First-principles data

[DFT (r2SCAN)] Li2GeSiS4 (space group No. 31): closest Si–S contact distance = 2.11 Å, closest Ge–S contact distance = 2.38 Å, closest Li–S contact distance = 2.46 Å
[DFT (r2SCAN)] Sn6MgLa (space group No. 123): closest Mg–Sn contact distance = 3.26 Å, closest Sn–Sn contact distance = 3.26 Å, closest La–Sn contact distance = 3.34 Å
[DFT (r2SCAN)] La4SrN5 (space group No. 71): closest La–N contact distance = 2.46 Å, closest Sr–N contact distance = 2.67 Å
[r2SCAN+rVV10] MgPbBr4 (space group No. 10): closest Mg–Br contact distance = 2.70 Å, closest Pb–Br contact distance = 3.01 Å
[DFT (r2SCAN)] Ga4In5Mg (space group No. 123): closest In–Ga contact distance = 3.07 Å, closest Mg–In contact distance = 3.14 Å
[DFT (r2SCAN)] face-centered cubic lanthanum: closest La–La contact distance = 3.74 Å
[DFT (r2SCAN)] Am3Ga4LaO12 (space group No. 6): closest Ga–O contact distance = 1.97 Å, closest Am–O contact distance = 2.36 Å, closest La–O contact distance = 2.40 Å
[r2SCAN+rVV10] C7H15NaO7Te (space group No. 4): closest H–O contact distance = 0.98 Å, closest H–C contact distance = 1.08 Å, closest C–O contact distance = 1.35 Å, closest C–C contact distance = 1.38 Å, closest O–Te contact distance = 1.86 Å, closest Na–O contact distance = 2.31 Å